PBEsol gives monoclinic Sc4AlSeS2 in P2/m a formation energy of -1.45 eV/atom.
r2SCAN gives BaAsF in Cmcm a formation energy of -2.60 eV/atom.
RPA@r2SCAN predicts that PtAg3 in Pm-3m has a formation energy of 0.01 eV/atom.
SevenNet-0 (machine-learned potential) predicts that rhombohedral TlAlF6 in R-3 has a formation energy of -2.60 eV/atom.
PET-OMat-S (machine-learned potential) predicts that triclinic CaCdMg4Cu4 in P-1 has a formation energy of -0.06 eV/atom.
PBEsol gives orthorhombic SrCaBeP2 in Cmc21 a formation energy of -0.95 eV/atom.
rev-vdW-DF2 gives trigonal ordered TaWS3.5Te0.5 in P3m1 a formation energy of -0.92 eV/atom.
r2SCAN predicts that orthorhombic Y3Au4As4 in Immm has a formation energy of -0.74 eV/atom.
r2SCAN+rVV10 gives SnPt2Se6 in C2/m a formation energy of -0.46 eV/atom.
PBEsol gives AlBiSe in Pnma a formation energy of -0.41 eV/atom.
TM gives rutile tungsten dioxide (remark: doubtful: it includes the strain energy of another functional's geometry) a formation energy of -1.83 eV/atom. In the lab, WO2 (P21/c) shows a formation enthalpy of -570 kJ/mol, or -1.97 eV/atom (298 K).
SCAN+rVV10 gives rhombohedral BaTiP2 in R-3m a formation energy of -1.09 eV/atom.
r2SCAN predicts that orthorhombic Ir2AgRu4 in Imm2 (remark: doubtful: it includes the strain energy of another functional's geometry) has a formation energy of 0.21 eV/atom.
PET-OMat-S (machine-learned potential) predicts that orthorhombic InB2Sb3 in Imm2 has a formation energy of 0.37 eV/atom.
PBEsol gives monoclinic La3YAu4Pb4 in C2/m a formation energy of -0.65 eV/atom.
MACE-MPA-0 (machine-learned potential) gives SrHfSe3 in I4/mcm a formation energy of -1.53 eV/atom.